| formula | symmetry | case | functional | remark | result |
|---|---|---|---|---|---|
| amorphous SiO2 capacitor with Mo(110) electrodes and 1.8 excess O atoms per nm² | - | O atom (bonded to 1 Si at 1.61 Å and 1 Ti at 1.89 Å with an angle of 99°; bonded to the added Ti; 3.3 Å into the amorphous SiO2 from the electrode's outer plane) at Ti on Si's site (2.5 Å into the amorphous SiO2 from the electrode's outer plane) in a stack | PBEsol ΔSCF on r²SCAN geometries | atoms' shifts narrowly missed their lab check; one small model of the interface; the stack has a lower, rebuilt form; includes a wider rearrangement of the stack; a final state screened by an electron from the metal, up to 1 eV under the poorly screened one; the shift's zero is unsure by a few tenths of an eV | O 1s binding energy minus its average over sites 3 to 5.5 Å from the metal in amorphous SiO2 without the defect -1.81 eV; initial-state binding-energy shift ΔE_init of O 1s w.r.t. the site average in pristine a-SiO2 at a distance of 3 to 5.5 Å from the metal -0.30 eV; final-state binding-energy shift ΔE_final of O 1s w.r.t. the site average in pristine a-SiO2 at a distance of 3 to 5.5 Å from the metal -1.51 eV |
| h-BN | P63/mmc | Be on B's site next to Si on B's site, at the measured lattice, charge +1, spin 1/2, about C1 symmetry, nucleus: B with 3 N at 1.43 to 1.45 Å, 1.45 Å from the atom with the most spin | PBEsol on HSE06 geometries | - | ¹¹B Fermi contact term A_iso -9.60 MHz; ¹¹B anisotropic hyperfine constant b (A∥ = a + 2b) 1.61 MHz; boron-11 quadrupole coupling constant (QCC) 3.48 MHz; net spin within the atom's Voronoi cell -0.003 electrons |